Simulation summary

crystal  symmetry  functional  result
Hf2TaSi2  P4/mbm  DFT-r2SCAN  ε″ (interband, 3 eV) 14; ε″ (interband, 5 eV) 11
TaVGa  Imma  DFT-r2SCAN  stiffness coefficient c44 144 GPa; stiffness coefficient c55 125 GPa; stiffness coefficient c66 120 GPa
Sr-Y-Pd-Al compound SrYPd2Al4  Amm2, #38  DFT-r2SCAN  reflectivity for light of wavelength 450 nm 51 %; reflectivity for light of wavelength 550 nm 51 %; reflectivity for light of wavelength 633 nm 51 %; reflectivity for light of wavelength 650 nm 51 %
Hf-Mo-Ir compound Hf2MoIr  P4/mmm, #123  DFT-r2SCAN  mean atomic volume 17.7 Å^3/atom
Ti-Ni-Pd compound TiNi2Pd  P4/mmm, #123  DFT-r2SCAN  spectral width of the indefinite-permittivity range 0.00 eV; avg. Im ε_inter for λ from 800 to 2500 nm 28
RbBaTaO4 (rubidium barium tantalum oxide)  P21/m, #11  r2SCAN+rVV10  electron effective mass 0.71 m0
La2CoNi3Ge4 (lanthanum cobalt nickel germanide)  P-4m2, #115  DFT-r2SCAN  5d orbital population per La atom (occupied states) 2.3; DOS-weighted average of E − EF over occupied La 5d states -2.81 eV; 4f orbital population per La atom (occupied states) 0.2; DOS-weighted average of E − EF over occupied La 4f states -1.80 eV; 3d orbital population per Co atom (occupied states) 7.8; DOS-weighted average of E − EF over occupied Co 3d states -2.13 eV
Ba-Sn-Bi compound BaSn2Bi  Cmcm, #63  r2SCAN+rVV10  mean atomic volume 34.4 Å^3/atom
C3H10N2O2  Pna21, #33  r2SCAN+rVV10  E_f -0.48 eV/atom
Cs5InCl6 (cesium indium chloride)  C2/m, #12  r2SCAN+rVV10  5p orbital population per Cs atom (occupied states) 6.0; normalized first moment of the occupied Cs 5p projected density of states about the VBM -7.16 eV; 5s orbital population per In atom (occupied states) 1.9; normalized first moment of the occupied In 5s projected density of states about the VBM -1.88 eV; 5p orbital population per In atom (occupied states) 0.7; 3p orbital population per Cl atom (occupied states) 5.8
Y3ScAs4 (yttrium scandium arsenide)  Cmmm, #65  DFT-r2SCAN  resistivity × MFP, worst axis 102 ×10⁻¹⁶ Ω m²
C18H12N6NiS4  P-1  r2SCAN+rVV10 shifted to the HSE06 gap  calculated optical absorption onset relative to Eg 0.02 eV; energy at which direct absorption first reaches 10 per micrometre 2.35 eV; absorption coefficient at 589 nm from direct transitions 0.00 per μm; ideal PCE at 0.5 μm absorber thickness (direct transitions only) 17.4 %
InS (indium sulfide)  Pnnm, #58  DFT-r2SCAN  magnitude of e²qQ/h at the S site 10.8 MHz; position of the highest-frequency peak in the sulfur NQR spectrum 5.52 MHz
Ca-Ag-Zn compound CaAg2Zn4  I4/mmm, #139  DFT-r2SCAN  reflectivity for light of wavelength 450 nm 57 %; reflectivity for light of wavelength 550 nm 50 %; reflectivity for light of wavelength 633 nm 57 %; reflectivity for light of wavelength 650 nm 59 %
Mg3HgSe4 (magnesium mercury selenide)  Pmn21, #31  r2SCAN+rVV10  avg. Bader charge (Mg) 1.65 e; avg. Bader charge (Hg) 0.45 e; avg. Bader charge (Se) -1.35 e
Sr3CeFe2O9 (strontium cerium iron oxide)  P-3m1, #164  r2SCAN+U  E_f -2.59 eV/atom